First-principles data

Formula, Symmetry, System, Functional, Remark, Result
Ru2Cu3Al5, "C2/m, #12", "(110) face, 4.0 Å film", BLYP, -, electronic DOS in a window of about ±0.2 eV centered on the Fermi energy 0.561 states/eV per atom
Pd2GeSi, "P21/m, #11", "(010) face, 3.5 Å film", PBE, doubtful: it includes the strain energy of another functional's geometry, surface formation energy 1.14 J/m^2